The reaction SiH2Cl2(g) → SiHCl2* + H* (dissociative adsorption) at the two atoms of the upper terrace's last dimer (bare Si and bare Si) on clean Si(001)-2x1, rebonded SB-stepped (cell cross-section 4.73 nm² parallel to the surface) was studied in transition-state theory on r2SCAN+rVV10 (remark: this method missed its lab check on barriers; the steps were kept buckled, though a level form with spins is lower in some methods), where its log10 r (r in s⁻¹ per free site), from the gas phase at 1 Torr and 400 °C equals 1.8, its log10 r (r in s⁻¹ per free site), from the gas phase at 1 Torr and 600 °C equals 1.7, its log10 r (r in s⁻¹ per free site), from the gas phase at 1 Torr and 800 °C equals 1.7, its log10 r (r in s⁻¹ per free site), from the gas phase at 1 Torr and 1000 °C equals 1.8, its log10 of the rate constant in s⁻¹ from the adsorbed state at 400 °C equals 9.1 and its log10 of the rate constant in s⁻¹ from the adsorbed state at 600 °C equals 9.7. Within transition-state theory on HSE06-D3(BJ)//r2SCAN+rVV10 with a CCSD(T) cluster correction, the etch step (*O)SiF3 + H(g) → *O• + SiHF3(g) (H• breaking the last Si-O back bond, from the Si side; once the site has reacted with 2 HF) on α-cristobalite SiO2(101) with 4.9 F per nm² (1.63 nm² cell) (remark: this method missed its lab check on barriers; semilocal DFT tends to lower or remove radicals' barriers) is found to have a log10 r (r in s⁻¹ per free site) from the gas phase at 1 Torr, 25 °C of -42.6, a log10 r (r in s⁻¹ per free site) from the gas phase at 1 Torr, 250 °C of -22.2 and a log10 r (r in s⁻¹ per free site) from the gas phase at 1 Torr, 600 °C of -11.4.